Compound & Space group & Case & Functional & Remark & Result \\
\hline
Hf(NMe2)4 adsorbed on chlorinated monoclinic HfO2(-111), with 2.3 terminal Cl and 6.9 bridging Cl per nm² & - & molecularly adsorbed at 0.76 per nm² & r2SCAN+rVV10 & - & energy cost of deforming the surface to its adsorbed geometry 0.01 eV; deformation energy of the adsorbate 0.05 eV; interaction energy between the distorted adsorbate and distorted surface -0.76 eV; adsorption energy contribution from nonlocal vdW correlation -0.61 eV \\
clean W(110) & - & one impact of a neutral 35 eV Ar atom, incident perpendicular to a 0 K slab, targeted 0.1 Å from the uppermost W atom, undeflected path passing 0.10 Å from a top W atom and 1.48 Å from one 2.1 Å below the top, depths positive below and negative above the uppermost host atom & r2SCAN molecular dynamics & one trajectory, not a mean & kinetic energy (KE) of the substrate atoms at a simulation time of 33 fs 16.57 eV; kinetic energy (KE) of the substrate atoms at a simulation time of 40.4 fs 14.79 eV; kinetic energy (KE) of the substrate atoms at a simulation time of 47.6 fs 11.11 eV; kinetic energy (KE) of the substrate atoms at a simulation time of 54.7 fs 8.57 eV; kinetic energy (KE) of the substrate atoms at a simulation time of 99.4 fs 5.73 eV; kinetic energy (KE) of the substrate atoms at a simulation time of 309.4 fs 6.37 eV \\
InGaZnO$_{4}$ with an amorphous structure & - & O atom (bonded to 1 In, 1 Ga and 1 Zn at 1.82 to 2.25 Å), quenched, defect-free, sample ID 5 & r2SCAN with semicore states & such values missed their lab check; a learned potential made the glass & ¹⁷O quadrupole coupling constant (C_Q) 4.14 MHz \\
an isolated pair of neutral Xe and Pt atoms & - & lowest electronic state found, relative to the separate atoms & scalar-relativistic CCSD(T) & not checked against measurements; lacks spin-orbit coupling, which matters here & interaction energy at a separation of 2 Å 2.249 eV; interaction energy at a separation of 2.2 Å -0.022 eV; interaction energy at a separation of 2.4 Å -0.636 eV \\
EtSH adsorbed on Ru(0001), with a quarter layer of O in hcp hollows (2×2) & - & coverage 0.99 per nm², intact & rev-vdW-DF2 & not checked against measurements & adsorption energy, defined as E(adsorbate/surface) − E(surface) − E(free adsorbate) -1.54 eV \\
clean TiN (100) facet & - & HfCl4 adsorbed on a full inhibitor layer of 3-hexyne (bound by hexyne → C6H9* + ½ H2; 2.8 per nm²), cell footprint 1.78 nm², gas pressure set to 10 Pa & transition-state theory on rev-vdW-DF2//r2SCAN+rVV10 & not checked against measurements; its electronic state is in doubt; with estimated vibrations & log10 of the equilibrium fractional coverage of the molecular (non-dissociated) precursor state at 250 °C, ignoring its reactions -10.1 \\
zinc-blende gallium antimonide & No. 216 & F$_\text{Sb}$, uncharged defect, fluorine relaxed away from the ideal site, effectively an interstitial with an adjacent vacancy & PBEsol (partly with r2SCAN force constants) + T-matrix and Boltzmann transport & the same calculation in r2SCAN missed its lab check; from a small supercell, whose images affect the defect strongly; the host's gap nearly or wholly closes in this functional; sensitive to a small gap between the defect's levels & phononic thermal conductivity at 300 K with 1 × 10¹⁷ defects per cubic centimeter 29.8 W/(m K); lattice thermal conductivity (LTC) with 1 × 10^18 defects/cm^3 at T = 300 K 28.4 W/(m K); κ$_{L}$ at 300 K with 1 × 10¹⁹ defects/cm³ 21.5 W/(m K); lattice thermal conductivity at 300 K for a defect concentration of 1 × 10²⁰ cm⁻³ 10.2 W/(m K); phonon heat conductivity for 1 × 10²¹ defects per cubic centimeter at 300 K 3.46 W/(m K) \\
scission of surface-bound CCHCH(O)CCC into surface-bound CCCCHO and CHC on Mo(110) & - & - & harmonic transition-state theory on r2SCAN+rVV10//rev-vdW-DF2 & the same calculation in rev-vdW-DF2 missed its lab check on barriers & log10 of the forward rate constant in s⁻¹ at 200 °C 9.7; log10 of the forward rate constant in s⁻¹ at 300 °C 10.3; log10 of the forward rate constant in s⁻¹ at 400 °C 10.8; log10(k$_{rev}$/s⁻¹) at 300 °C, per site at unit coverages -0.3 \\
Cl-covered Si(001)-2×1 & - & reaction AsH3(g) + Cl* → AsH2* + HCl(g) (exchange with a surface group; the two bonds swap partners) at a surface Ge atom next to Ge, 2.36 nm² cell & rev-vdW-DF2//r2SCAN+rVV10 & not checked against measurements & activation barrier from the adsorbed state 0.79 eV; relative energy of the transition state (zero = separated reactants) 0.67 eV; reverse barrier from the adsorbed products 0.51 eV \\
pair of neutral Cr and Ir atoms in vacuum & - & lowest electronic state found, relative to the separated-atom limit & scalar-relativistic PBE0 & not checked against measurements; lacks spin-orbit coupling, which matters here & interaction energy at a separation of 1.6 Å 2.821 eV; interaction energy at a separation of 1.8 Å -0.638 eV; interaction energy at a separation of 2 Å -1.586 eV \\
NH-covered Si-terminated NiSi$_{2}$(111) & - & periodic surface cell of 1.15 square nanometres & rev-vdW-DF2 & not checked against measurements; the surface itself rearranges; lies above a mixture of thinner and denser layers in rev-vdW-DF2 & E$_{f}$ per adsorbate at 5.2 nm⁻² (average, referenced to NH$_{3}$(g) and H$_{2}$(g)) 0.10 eV; E$_{f}$ per adsorbate at 7.8 nm⁻² (average, referenced to NH$_{3}$(g) and H$_{2}$(g)) 0.07 eV \\
single Ru adatom at a close-packed step of Ta(110) & - & - & transition-state theory on PBEsol & the same calculation in r2SCAN+rVV10 missed its lab check on barriers; the prefactor is assumed, and may be tenfold off & rate constant k(25 °C) per path for descent of the step by the exchange mechanism 1.6 s⁻¹; rate constant k(100 °C) per path for descent of the step by the exchange mechanism 400 s⁻¹; rate constant k(250 °C) per path for descent of the step by the exchange mechanism 230000 s⁻¹; rate constant k(400 °C) per path for descent of the step by the exchange mechanism 7.5e+06 s⁻¹ \\
a-InZnO (In:Zn = 1:5) & - & Zn atom (bonded to 5 O; 3.23 Å from the defect) at interstitial H (charge +1; as a hydroxyl; nearest metals Zn at 2.4 Å, Zn at 2.4 Å, Zn at 2.4 Å, Zn at 2.5 Å and Zn at 2.5 Å) & DFT (r2SCAN) & such values missed their lab check; a learned potential made the glass & ⁶⁷Zn C_Q 17.8 MHz; asymmetry η$_{Q}$ of the quadrupole coupling tensor 0.56 \\
SiH(CH$_{3}$)$_{2}$ on the (111) surface of iridium & - & - & RPBE//rev-vdW-DF2 & the same calculation in rev-vdW-DF2 missed its lab check; some starts fell apart, so it may be short-lived & reaction energy to form it from the gases CH$_{4}$, SiH$_{4}$ and H$_{2}$ 0.16 eV \\
gas-phase reaction RuCp(dmpd) → RuCp + dmpd & - & dmpd: 2,4-dimethylpentadienyl & CCSD(T)//PBE0-D3(BJ) & not checked against measurements & enthalpy of bond dissociation at 298 K 538.6 kJ mol⁻¹ \\
gaseous MoCl4(NMe2)⁻ & - & triplet, anion of: tetrachloro(dimethylamido)molybdenum & r2SCAN-D4//ωB97X-D3(BJ) & the singlet is spin-contaminated, so the true gap is probably about twice this & ΔE(triplet → singlet) excluding zero-point energy 0.39 eV \\
Si$_{4}$O$_{5}$N$_{2}$/Si(001) & - & Si dangling bond (backed by three Si, a centre of the Pb family) near the interface, 0.9 Å into the Si from interface 1, total charge 0, reaction: Si• + H2 → Si-H + H & r2SCAN+rVV10 & one path at one site in one model; the released atom ends up bonded, not free; the same calculation in HSE06 missed its lab check & saddle-point energy relative to the neutral dangling bond and H$_{2}$ at infinite separation 0.77 eV; energy of the final state with respect to the neutral dangling bond plus free H$_{2}$ 0.47 eV; reaction energy for infinitely separated reactants and products 1.44 eV \\
an isolated pair of neutral Mg and I atoms & - & lowest electronic state found, classical scattering by the repulsive part of the potential, by centre-of-mass energy & scalar-relativistic MP2 & not checked against measurements & transport cross section at 100 eV 3.98 Å²; transport cross section at 300 eV 2.33 Å²; transport cross section at 1000 eV 1.18 Å²; transport cross section at 3000 eV 0.551 Å² \\
gas-phase reaction Ti(OH)4 → Ti(OH)3 + OH & - & - & a collision-limit estimate on ωB97M(2)//PBE0-D3(BJ) & not checked against measurements & upper limit of log10 k∞ (k∞ in s⁻¹) at 200 °C -30.1; upper limit of log10 k∞ (k∞ in s⁻¹) at 300 °C -21.8; upper limit of log10 k∞ (k∞ in s⁻¹) at 400 °C -15.9 \\
gas-phase dissociation GeHEt2 → GeHEt + C2H5 & - & - & B2GP-PLYP-D3(BJ)//ωB97X-D3(BJ) & not checked against measurements & bond dissociation energy at 0 K 1.97 eV \\
O vacancy in the vicinity of the a-InGaZnO$_{4}$/a-Al$_{2}$O$_{3}$ interface & - & d = 3.1 Å from interface 2 into a-Al$_{2}$O$_{3}$, local coordination 3 × Al & hybrid DFT (HSE06) & one site in one model; one charge is only metastable; this method missed its lab check; includes rebonding & unrelaxed trap level (0 → +1, initial-state geometry) above the valence band top of amorphous InGaZnO$_{4}$ 2.02 eV; Franck-Condon relaxation energy in charge state +1 after the vertical transition from 0 1.52 eV; ΔQ between the relaxed geometries of charge states +1 and 0 3.4 amu^½ Å \\
twofold-coordinated N with a dangling bond (bonded to two Si) near Si$_{3}$N$_{4}$/GaN interfaces on polar GaN faces & - & 5.5 Å into the amorphous Si3N4 from interface 1, the Ga face, (0001), of GaN against Si3N4, total charge 0, reaction: N• + H2 → N-H + H & HISS & one path at one site in one model; an end point may not be fully relaxed; more than one step, with one saddle converged; not checked against measurements & saddle-point energy relative to the neutral dangling bond and H$_{2}$ at infinite separation 1.18 eV \\
rock-salt tantalum carbide & No. 225 & O$_\text{i}$ diffusion, path: the lowest for long-range travel & RPBE & not checked against measurements & diffusion barrier 0.88 eV; activation volume for migration (positive when the barrier increases with pressure) -0.7 Å3; strain derivative of the migration barrier for biaxial strain in the (001) plane (tensile positive) 22 meV/%; strain coefficient of the migration energy under uniaxial tension along [100] 9 meV/% \\
In-Ga-Zn oxide (amorphous, 5:1:6 metal atomic ratio) & - & Zn atom (bonded to 4 O; 3.70 Å from the defect) at an O vacancy holding one H (charge -1; as H on metal; the missing O was bonded to 1 In and 3 Zn; nearest metals Zn at 1.6 Å, Zn at 1.8 Å, In at 2.0 Å, Zn at 2.2 Å and Zn at 3.1 Å) & HSE06 on r2SCAN geometries & such values missed their lab check; a learned potential made the glass; it may ionize in a larger cell; metals trap two of the electrons, and in HSE06 such forms are almost never as stable as charge +1; the sign means little, as η is near 1 & ⁶⁷Zn C_Q -18.9 MHz \\